r²SCAN+rVV10 gives an antiparallel ZrS2/GaSe heterobilayer with AbbA CbA stacking (ZrS2 on top) (sites lettered from the bottom, anions in capitals, strained to a common lattice) (remark: not checked against measurements) an energy relative to AbbA BaC stacking of -11.16 meV per unit cell, an interlayer spacing between the facing atomic planes of 3.126 Å, an electrostatic potential step (vacuum above minus below) of -58.7 mV, an interlayer shear mode of rigid layers of 16.9 cm-1, an interlayer breathing mode of rigid layers of 31.8 cm-1 and an electron transfer from the lower layer to the upper of 1.72 ×10¹² cm⁻².

r²SCAN+rVV10 predicts that tetragonal (P42/nmc) Hf0.5Zr0.5O2 with Ba on 3.12% of the cation sites and compensating vacancies on 1.56% of the O sites (clamped to the polar phase's (111) plane at -1% biaxial strain, in its own lowest orientation, one quasi-random Zr16Hf15BaO63 cell) (remark: the tetragonal cell is distorted, and is tetragonal only on average) has a density of 8.153 g/cm³ and an effective polar phonon frequency of 266 cm-1.

scalar-relativistic MP2 predicts that a free pair of neutral sodium and krypton atoms (lowest electronic state found, head-on collision, by centre-of-mass energy) (remark: not checked against measurements) has a distance of closest approach (at 1000 eV) of 0.4672 Å and a distance of closest approach (at 3000 eV) of 0.3059 Å.

PW6B95-D3(BJ)//ωB97X-D3(BJ) gives IrCl3 + CH3 → IrCl2 + CH3Cl (abstraction, gas phase) (remark: the same calculation in ωB97M-V missed its lab check on transition metals' reaction enthalpies; strong spin-orbit coupling is left out) a reaction enthalpy at 298 K of -110.7 kJ/mol.

optB88-vdW on rev-vdW-DF2 geometries predicts that an ordered monolayer of the amine C18H39N (R-NH2 → RNH2*, R = octadecyl) on bare anatase TiO2(101) (2.58 molecules per nm², 1 per cell) (remark: this kind of calculation missed its lab check; such changes were mostly too negative) has a change in work function on coating (the step in the vacuum level, with no band bending) of -1.81 eV.

HSE06-D3(BJ)//r²SCAN+rVV10 gives bis(cyclopentadienyl)ruthenium adsorbed on 2×1-reconstructed Si(100) with both atoms of each dimer terminated by one H apiece (1.18 nm² cell) (remark: not checked against measurements) a molecular adsorption energy (negative if bound) of -0.68 eV.

HSE06 ΔSCF on r²SCAN geometries gives interstitial H in HfSiO4 [I41/amd] (charge -1, atom: Hf with 8 O at 2.11 to 2.28 Å, 4.1 Å from the defect) (remark: such values missed their lab check, which had only other elements; the frozen core may make Hf's shifts 10 to 20% too large) a core-level Hf 4f binding-energy shift (relative to the perfect crystal) of -0.56 eV.

r²SCAN gives a Si DB backed by three N atoms near the interface of Si3N4 with the polar faces of GaN (5.1 Å into the amorphous Si3N4 from interface 2, the N face, (000-1), of GaN against Si3N4, total charge 0, reaction: Si• + NH3 → Si-NH2 + H) (remark: one path at one site in one model; the bonds that change differ from those named; the released atom ends up bonded, not free; a carrier stays in the bands, so the reacting atoms have another charge; not checked against measurements) a forward barrier of 0.73 eV, a reverse barrier of 0.71 eV and a reaction energy (final less initial state) of 0.02 eV.

scalar-relativistic r²SCAN gives a free pair of neutral fluorine and bromine atoms (lowest electronic state found) a highest occupied orbital energy (0.15 Å apart) of -4.18 eV, a highest occupied orbital energy (0.2 Å apart) of -4.07 eV, a highest occupied orbital energy (0.25 Å apart) of -3.61 eV, a highest occupied orbital energy (0.3 Å apart) of -4.06 eV, a highest occupied orbital energy (0.35 Å apart) of -5.02 eV and a highest occupied orbital energy (0.4 Å apart) of -5.38 eV.

optB88-vdW on rev-vdW-DF2 geometries predicts that an ordered monolayer of the amine C10H6F17N (R-NH2 → RNH2*, R = 1H,1H,2H,2H-perfluorodecyl) on adsorbate-free Mo(110) surface (3.58 molecules per nm², 1 per cell) (remark: not checked against measurements) has a reaction energy per molecule (from the uncoated surface and the gas, negative if favourable) of -2.23 eV.

PBE0-D3(BJ) predicts that the gas-phase reaction Zr(OMe)3(OSiMe3) → Zr(OMe)3 + OSiMe3 has a Zr-O distance to the leaving ligand in the reactant of 1.947 Å, a total Wiberg-Mayer bond order to the leaving ligand of 0.90, a relaxed force constant of the bond that breaks of 343 N/m, a Bader charge on the leaving ligand in the reactant of -0.68 e and an electronic dissociation energy to unrelaxed fragments of 569 kJ/mol.

r²SCAN+rVV10 predicts that a Cl atom (bonded to 3 Y of the surface) of reacted MoO2Cl2 (split into ClMoO2 (on O and Y) and Cl (on Y)) on clean Y2O3(111) (bixbyite, space group Ia-3) (coverage 0.52 per nm²) (remark: other products may be lower) has a shortest bond length Cl-Y (to the surface) of 2.89 Å, a longest bond length Cl-Y (to the surface) of 2.92 Å and a height above the adsorbate-free surface's top heavy atom of 0.9 Å.